DFT results

Compound	Case	Method	Remark	E_bind(2 H) referenced to free atoms, positive for binding, q = 0 for both initial and final states [eV]	E_bind (positive = bound) referenced to 2 H atoms in vacuum, EF = EC of GaN [eV]
V_O carrying 2 extra H atoms near the Al2O3/GaN(0001) heterointerface	interface 1 between GaN (Ga face, (0001)) and amorphous Al2O3, 1.1 Å into the Al2O3	r²SCAN	one site in one model; not checked against measurements	5.29	5.29